Simulation summary

Al3CuHf3Pd2 (space group P-62m, hexagonal)
functional: DFT-r2SCAN
field gradient Vzz (Al): -1.29 ×10²¹ V/m²
field gradient's asymmetry (Al): 0.75
quadrupole coupling size (Al): 4.57 MHz
highest NQR line (Al): 1.26 MHz

Br4CdKTl (space group P2_1/m, monoclinic)
functional: r2SCAN+rVV10
field gradient Vzz (K): 0.83 ×10²¹ V/m²
field gradient's asymmetry (K): 0.95
quadrupole coupling size (K): 1.22 MHz
highest NQR line (K): 0.693 MHz
field gradient Vzz (Tl): -4.56 ×10²¹ V/m²
field gradient's asymmetry (Tl): 0.89

α-MoCl3 (space group C2/m)
functional: r2SCAN+U+rVV10
field gradient Vzz (Mo): -0.088 ×10²¹ V/m²
field gradient's asymmetry (Mo): 0.35
quadrupole coupling size (Mo): 0.047 MHz
highest NQR line (Mo): 0.014 MHz

Ag2Cs2F6Pb (space group C2/m, monoclinic)
functional: DFT-r2SCAN
field gradient Vzz (Cs): -3.06 ×10²¹ V/m²
field gradient's asymmetry (Cs): 0.10
quadrupole coupling size (Cs): 0.254 MHz
highest NQR line (Cs): 0.054 MHz
field gradient Vzz (Ag): 15.2 ×10²¹ V/m²
field gradient's asymmetry (Ag): 0.60